Computed values

At the PBEsol on r2SCAN geometries level, a recoiling Se atom in WSe2 (2H polytype, bonded to 3 W, 150-atom cell at 0 K, at r2SCAN+rVV10's lattice, kicked along [0.8 -1 0.2 -0.14], 60° from pointing at a bonded neighbour, on a line that passes 1.5 Å from the Se atom 3.0 Å ahead, one trajectory after a recoil of 15.7 eV) (remark: not checked against measurements) shows an energy stored in the relaxed damage of 6.18 eV. According to RPBE on r2SCAN geometries, a knocked-on silicon atom in N2 O1 Si2 (sinoite-type, c < b < a setting, N_3O_1 site, 200-atom supercell, 0 K, PKA direction ~3° from [010], 31° from a nearest-neighbour bond direction, impact parameter 0.9 Å to the N atom 1.5 Å ahead, one run with a 51.4 eV PKA) (remark: not checked against measurements) has an energy stored in the relaxed damage of 13.23 eV. At the HSE06 on r2SCAN geometries level, a knocked-on fluorine atom in Al1 F3 (α-AlF3, CN = 2 (Al), 176 atoms, 0 K, knock-on ~3° off a bond direction, heading into the bonded neighbour, 3° from the closest bond, θ_c = 124°, miss distance 0.1 Å to the Al atom 1.8 Å in front, one MD run with 56.3 eV PKA energy) (remark: not checked against measurements) shows an energy stored in the relaxed damage of 5.57 eV. At the RPBE on r2SCAN geometries level, a knocked-on nitrogen atom in B1 N1 (h-BN structure, bonded to 3 B, 192-atom cell, 0 K, r2SCAN+rVV10 lattice parameters, PKA direction [-0.1 -0.52 0.62 1] in four-index notation, 77° off-bond, 1.2 Å impact parameter on the B atom 3.0 Å ahead, individual trajectory, recoil energy 24.8 eV) (remark: not checked against measurements) shows an energy stored in the relaxed damage of 8.90 eV. At the r2SCAN molecular dynamics level, a recoiling N atom in GaN in P63mc (wurtzite structure, bonded to 4 Ga, 192-atom cell at 0 K, kicked along [0.45 -1 0.55 0.56], 32° from pointing at a bonded neighbour, on a line that passes 1.0 Å from the Ga atom 1.6 Å ahead) (remark: not checked against measurements) shows an energy stored in the relaxed damage (after a recoil of 15.7 eV) of 7.48 eV and an energy stored in the relaxed damage (after a recoil of 17.2 eV) of 7.47 eV. According to PBEsol on r2SCAN geometries, a knocked-on oxygen atom in Hf1 O2 (monoclinic baddeleyite, a < b < c, β = 99°, 3-fold coordinated by Hf, 192-atom cell at 0 K, recoil about 3° off [-100] and 59° from the nearest bond direction, path passing 1.0 Å from the Hf atom 3.4 Å ahead, single trajectory at 42.8 eV recoil energy) (remark: not checked against measurements) has an energy stored in the relaxed damage of 4.70 eV. At the r2SCAN molecular dynamics level, a knocked-on aluminum atom in cubic Al1 Sb1 in F-43m (144-atom simulation box at 0 K, 4 bonded Sb neighbours, impulse along [1 1 0.17] at 28° to the direction towards one of them, Al atom 4.3 Å forward along the recoil axis and 0.5 Å off it) (remark: not checked against measurements) shows an energy stored in the relaxed damage (after a recoil of 15.7 eV) of 2.57 eV and an energy stored in the relaxed damage (after a recoil of 17.2 eV) of 4.64 eV.